First-principles data

* amorphous InGaZnO4 of low density (4.75 g/cm³), O atom (bonded to 1 Ga and 2 Zn at 1.82 to 1.94 Å), defect-free, quenched sample 8: LAK on r2SCAN geometries (remark: such values missed their lab check; a learned potential made the glass) C_Q (e²qQ/h) of ¹⁷O 3.54 MHz